Computed values

rhombohedral C3 N4 Ti5 Zr2 [No. 160], +2.4% biaxial (0001) strain at constant perpendicular cell length by AM05 => density of states within about 0.4 eV of the Fermi level 0.339 states/eV per atom